DFT results

HSE06 run on NiFeSr2O6 in Fm-3m finished: density of states N(E) averaged over approximately E_F ± 0.4 eV = 0.136 states/eV per atom, largest on-site spin moment = 3.321 μB
HSE06 run on FeTi5N6 in C2/m (remark: not the ground state) finished: density of states N(E) averaged over approximately E_F ± 0.4 eV = 0.268 states/eV per atom, spin polarization ratio near the Fermi energy = -6.48 %, largest on-site spin moment = 3.566 μB
PBEsol run on MgIrO4 in Pnc2, P substituting for O (next to 2 Ir and 1 Mg), 1 in 16 finished: density of states N(E) averaged over approximately E_F ± 0.4 eV = 0.633 states/eV per atom
LDA run on Mo2W3Ta2 in C2/m finished: density of states N(E) averaged over approximately E_F ± 0.4 eV = 0.550 states/eV per atom
optB86b-vdW run on V2TiWO8 in Cmmm, Nb-for-vanadium substitution (Nb_V), 1 in 4 finished: density of states N(E) averaged over approximately E_F ± 0.4 eV = 0.471 states/eV per atom, spin polarization ratio near the Fermi energy = 53.19 %, M_tot per cell = 7.008 μB, largest on-site spin moment = 1.891 μB
PBEsol+SOC run on AlRu2Nb in Fm-3m finished: density of states N(E) averaged over approximately E_F ± 0.4 eV = 0.136 states/eV per atom
PBEsol run on Ba8Sr6Ir in R-3 finished: density of states N(E) averaged over approximately E_F ± 0.4 eV = 1.308 states/eV per atom
r²SCAN run on ZnPd2Sr in C2/m, neutral Zn vacancy (VZn) (site 2 of 2), 36-atom cell finished: density of states N(E) averaged over approximately E_F ± 0.4 eV = 0.329 states/eV per atom